Calculated properties

Within HSE06, the (110) surface of Rh4Pt5Zn (space group P4/mmm) (5.8 Å film) is found to have a work function Φ of 5.28 eV. the LaY$_5$Sb$_6$(010) surface (space group C2/m) (6.5 Å film) was studied in r²SCAN, where its work function Φ equals 3.98 eV. Within LDA, the NiAlP(110) surface (space group F$\bar{4}$3m) (3.8 Å film) is found to have a work function Φ of 4.56 eV. A film with its surfaces parallel to the (001) planes of VCuAl (about 8 Å thick) was studied in rev-vdW-DF2+SOC, where its work function Φ equals 4.73 eV. Within r2SCAN+SOC, the Hf$_5$Ru$_4$In(110) surface (space group P4/mmm) (6.7 Å film) is found to have a work function Φ of 4.35 eV. Within r2SCAN+D4, the aluminum arsenate(100) surface (space group P2$_1$) (8.9 Å film) (remark: doubtful: a missing or small moment may come from starting with too little spin, or none) is found to have a work function Φ of 7.46 eV. the PdIn(001) surface (space group P2$_1$3) (7.8 Å film) was studied in LDA, where its work function Φ equals 4.51 eV. Within HISS, the LaNiRuGe$_2$(100) surface (space group I$\bar{4}$m2) (8.1 Å film) (remark: doubtful: the cells may differ in a second way, such as a distortion that only some of them made, so their differences needn't come from the stated change) is found to have a work function Φ of 4.11 eV. Within r²SCAN, a film with its surfaces parallel to the (110) planes of VIr$_8$ (about 11 Å thick ({100} on the underlying cubic axes), with Cu for the outermost Ir) is found to have a work function Φ of 4.21 eV. the FeCo$_2$Pt$_5$Ni$_2$(110) surface (space group P4/mmm) (7.6 Å film) was studied in BEEF-vdW, where its work function Φ equals 5.32 eV. the Ca$_4$YSe$_5$(100) surface (space group I4/m) (9.2 Å film) was studied in LDA (remark: doubtful), where its work function Φ equals 2.74 eV. The (11-20) surface of IrSb (space group P63/mmc) (10.0 Å film) was studied in optPBE-vdW, where its work function Φ equals 5.04 eV. Within WC, a neutral copper vacancy in a sheet of Cu$_2$MoCl$_6$ (36-atom cell) is found to have a work function Φ of 5.83 eV. the Al$_4$Si(001) surface (space group I4/m) (14.1 Å film) was studied in LDA, where its work function Φ equals 4.38 eV. Within PBEsol, the Au$_3$CuIn(001) surface (space group P2$_1$/c) (16.6 Å film) is found to have a work function Φ of 4.64 eV. the Y$_6$AsSe$_5$(010) surface (space group C2/m) (6.0 Å film) was studied in PBEsol, where its work function Φ equals 2.75 eV. The (110) surface of Hf2VC3 (space group I4/mmm) (9.0 Å film) was studied in HSE06, where its work function Φ equals 3.68 eV. A film with its surfaces parallel to the (100) planes of Sc$_2$Zn$_2$Sn (about 10 Å thick (on the ordered crystal's own axes)) was studied in v2-sregTM, where its work function Φ equals 3.59 eV. Within r²SCAN, the (100) surface of CrB-type LaGa (space group Cmcm) (6.7 Å film) is found to have a work function Φ of 3.19 eV. the Ti$_4$IrAu(110) surface (space group P4/mmm) (6.4 Å film) was studied in PBEsol, where its work function Φ equals 4.09 eV. Within HISS, a film with its surfaces parallel to the (100) planes of V$_3$Mo (about 9 Å thick ({100} on the underlying cubic axes), with Ta for the outermost V) is found to have a work function Φ of 4.39 eV. Within HSE06, the (010) surface of Ir2NiCu2Al5 (space group Amm2) (6.3 Å film) is found to have a work function Φ of 4.79 eV. Within r²SCAN, the MnFe$_2$Ni$_3$(110) surface (space group Amm2) (4.9 Å film) is found to have a work function Φ of 4.16 eV. Within r²SCAN, the Co$_2$PtNi$_2$(10$\bar{1}$1) surface (space group R$\bar{3}$m) (4.4 Å film) is found to have a work function Φ of 4.76 eV. Within PBEsol, a film with its surfaces parallel to the (10$\bar{1}$0) planes of TiCr$_2$ (about 8 Å thick) is found to have a work function Φ of 4.10 eV. the NiCo$_2$Se$_4$(010) surface (space group C2/m) (8.9 Å film) was studied in LDA, where its work function Φ equals 5.22 eV. The (0001) surface of ZrCu3 (space group P63/mmc) (4.2 Å film) was studied in PBEsol, where its work function Φ equals 4.18 eV. Within HSE06, the (110) surface of Sc2HfCu (space group P4/mmm) (8.9 Å film) is found to have a work function Φ of 3.12 eV. A 2D slab of Zr$_2$TaSnSe$_8$ (space group Pm) (2 layers) was studied in rev-vdW-DF2, where its work function Φ equals 5.48 eV. the ZrMoSi(100) surface (space group Pnma) (13.9 Å film) was studied in PBEsol, where its work function Φ equals 3.20 eV. Within r2SCAN+SOC, the W$_2$Si(010) surface (space group Fddd) (8.4 Å film) is found to have a work function Φ of 4.30 eV. the BaAu$_4$As$_2$(010) surface (space group C2/m) (13.2 Å film) was studied in PBEsol (remark: doubtful: this method may have relaxed the cell to another structure than the given one), where its work function Φ equals 4.34 eV.